{"compound": "AsInS₂", "space_group": "R3m", "method": "RPA@r²SCAN", "formation energy [eV/atom]": -0.22}